First-principles data

According to rVV10, trigonal RhCuAl [P-3m1] has a density of states within about 0.2 eV of the Fermi level of 0.496 states/eV per atom.

At the r2SCAN+rVV10 level, tetragonal Y4FeRuNi2 [I4/mmm] (-2.25% biaxial strain in the (110) plane, other dimensions held) shows a density of states within about 0.2 eV of the Fermi level of 0.378 states/eV per atom, an energy relative to the unstrained cell of 15.18 meV/atom and a mean in-plane stress, positive in tension of -6.029 GPa.

At the mBEEF level, orthorhombic BaSrAg4Ge2Si2 [Amm2] shows a density of states within about 0.2 eV of the Fermi level of 0.320 states/eV per atom.

According to SCAN, orthorhombic MgPt2In [Pmm2] has a density of states within about 0.2 eV of the Fermi level of 0.250 states/eV per atom and a mean Fermi velocity of 11.09 10⁵ m/s.

According to rVV10, trigonal TiSnPtSe6 [P3m1] (+1.2% biaxial strain in the (0001) plane) has a density of states within about 0.2 eV of the Fermi level of 0.301 states/eV per atom, an energy relative to the unstrained cell of 2.673 meV/atom and a mean in-plane stress, positive in tension of 1.447 GPa.

According to vdW-DF-cx, trigonal LaAl2C2 [P-3m1] has a density of states within about 0.2 eV of the Fermi level of 0.251 states/eV per atom.

According to LAK, rhombohedral Hf2Si3C4Ge [R3m] (at 6 GPa) has a density of states within about 0.2 eV of the Fermi level of 0.272 states/eV per atom.

According to LAK, D022 VNi3 (remark: doubtful: the average over energy may be far from the value at the Fermi level itself, and can even change the other way) has a density of states within about 0.2 eV of the Fermi level of 0.638 states/eV per atom.